Simulation summary

When oxygen vacancy in amorphous mixed In–Ga oxide, metal ratio In:Ga = 1:2 (structure 8, 180 atoms per cell, E_F = E_C, μ = ½E(O2)) is calculated with DD-PBE0 (remark: a learned potential made the glass; not checked against measurements; corrected for the glass's own relaxation), the minimum formation energy among the sites for charge +2 is 2.95 eV.
When O-vacancy defect in low-density a-InGaZnO4 (5.24 g cm⁻³) (structure 2, 168 atoms per cell, E_F = E_C, μ = ½E(O2)) is calculated with hybrid DFT (HSE06) (remark: a learned potential made the glass; not checked against measurements), the minimum formation energy among the sites for charge +2 is 2.23 eV and the minimum formation energy among the sites for charge 0 is 2.03 eV.
When amorphous gallium zinc oxide (Ga:Zn = 2:1 in atomic ratio) with interstitial hydrogen (structure 7, 168 atoms per cell, E_F = E_C, μ = ½E(H2)) is calculated with DD-PBE0 (remark: a learned potential made the glass; not checked against measurements; includes a lasting rearrangement of the glass), the ΔE_f of OH adjacent to two trapped electrons at its lowest-energy site (q = -1) is -0.51 eV.
We ran DFT (r2SCAN) on oxygen vacancy in amorphous mixed Ga–Zn oxide, metal ratio Ga:Zn = 1:2 (structure 3, 156 atoms per cell, E_F = E_C, μ = ½E(O2)) (remark: a learned potential made the glass; not checked against measurements) and found that its minimum formation energy among the sites for charge +2 is 3.08 eV and its minimum formation energy among the sites for charge 0 is 2.83 eV.